[SOGGA] Mg₃Y₃Rh₂Zn(101̄0) surface (space group No. 189), 12.8 Å thick film (remark: doubtful: it includes the strain energy of another functional's geometry): surface energy = 1.3 J/m²
[PBEsol] PtNi₈(110) surface (space group No. 139), 10.6 Å thick film: density of states within about 0.2 eV of the Fermi level = 1.628 states/eV per atom, spin polarisation near the Fermi level = -75.63 %, largest spin moment on one atom = 0.764 μB
[HSE12] RuPtNi₃Al₅(110) surface (space group No. 99), 8.4 Å thick film: calculated band gap = 0.0 eV
[HSE06] Nb₄InC₂Se(112̄0) surface (space group No. 187), 6.5 Å thick film: work function = 3.9 eV
[r2SCAN] TiTa₂NbC₄(110) surface (space group No. 123), 11.0 Å thick film: calculated band gap = 0.0 eV
[HSE06+D3] Hf₃TiS₂Se₆ (space group No. 5): mean spacing of the layers = 6.238 Å
[BEEF-vdW] Nb₄SiC₂ (space group No. 63), substitutional In impurity at the Si site (InSi), sublattice concentration 1/6: density of states within about 0.4 eV of the Fermi level = 0.426 states/eV per atom
[HSE06] SrRh₆SiAs₃ (space group No. 187), neutral Si-on-As antisite defect (SiAs), supercell of 33 atoms: density of states within about 0.4 eV of the Fermi level = 0.323 states/eV per atom
[vdW-DF2] CaAgAsO4 (space group I-4), (100) surface, 13.9 Å film: ionization potential = 5.8 eV
[PBEsol] HfPdAs(101̄0) surface (space group No. 189), 11.5 Å thick film: calculated band gap = 0.0 eV
[SCAN] Sc₂FeZnC (space group No. 12): density of states within about 0.4 eV of the Fermi level = 0.340 states/eV per atom
[LDA] BaSb₂Ga₂O₇ (space group No. 155): mean electron effective mass = 0.98 electron masses
[PBEsol] Ba₂AuN (space group No. 160): volume = 27 Å³ per atom
[LAK] Sr2SbBr (space group R-3m): hole mass (harmonic mean over directions) = 0.596 m_e
[rMS-RPBEl] Y₈PtSe₃S₄ (space group No. 166), neutral Se-on-S antisite defect (SeS) (site 1 of 2), 64-site supercell, all Δμ = 0 relative to the elemental phases (remark: doubtful: it includes the strain energy of another functional's geometry): formation energy = 0.3 eV
[PBEsol] Co23B6 (space group Fm-3m), As substituting for Co (next to 3 B), 1 in 23: density of states within about 0.4 eV of the Fermi level = 1.087 states/eV per atom, spin polarisation near the Fermi level = -49.06 %, net spin moment of the cell = 25.13 μB, largest spin moment on one atom = 2.005 μB